Computed values

* bare Si(100), with buckled dimers (p(2×2)) versus amorphous Si2N2O with 1.7 NH2, 3.4 OH and 3.4 NH per nm², initial uptake of (tert-butyl)phosphine with no inhibitor, precursor pressure of 10 Pa: transition-state theory on r2SCAN+rVV10 (no better than guessing on published processes) (remark: this method missed its lab check on sticking probabilities; first steps on ideal surfaces, not a film's selectivity; one patch of a glass that a learned potential made; the slab has a lower form; this approach missed its lab check on selectivity; uptake on bare Si may be too low) base-10 logarithm of the relative uptake rate on bare silicon versus Si₂N₂O at 400 °C 14.7